| formula | space group | system | method | remark | result |
|---|---|---|---|---|---|
| α-Al₂O₃ | R-3c, no. 167 | defect pair of Ge replacing Al and N replacing O (GeAl–NO), in its lowest form at each charge | DD-r2SCAN | not checked against measurements | relaxation volume in charge state +1 with the Fermi level at the valence band maximum 3.6 Å^3; relaxation volume for q = +1, EF at the CBM 11.7 Å^3 |
| polar orthorhombic HfO₂ | Pca2₁, no. 29 | defect pair of La replacing Hf and Mg replacing Hf (LaHf–MgHf), in its lowest form at each charge | HSE06 hybrid DFT | the pair may not be bound; not checked against measurements | relaxation volume in charge state -3 with the Fermi level at the valence band maximum 16.3 Å^3; relaxation volume for q = -3, EF at the CBM 12.1 Å^3; linear strain dependence of the formation energy under in-plane biaxial tension on (001), defect charge -3, Fermi level pinned at the valence band edge -282 meV/%; formation energy strain slope, uniaxial tension ∥ [100], q = -3, EF − E_VBM = 0 -12 meV/% |
| 4H-SiC | - | defect pair of Ga replacing Si and Ga replacing Si (GaSi–GaSi), in its lowest form at each charge | r2SCAN meta-GGA | the pair may not be bound; not checked against measurements | relaxation volume in charge state -2 with the Fermi level at the valence band maximum 9.1 Å^3; relaxation volume for q = -2, EF at the CBM 8.4 Å^3; linear strain dependence of the formation energy under in-plane biaxial tension on (001), defect charge -2, Fermi level pinned at the valence band edge -169 meV/%; rate of change of the formation energy with uniaxial-stress tensile strain along [100], q = -2, Fermi energy at the valence band edge, lowest value over orientations -69 meV/%; max ∂E_form/∂ε for [100] uniaxial stress, tension positive, maximum taken over orientations, charge state q = -2, εF = VBM -63 meV/% |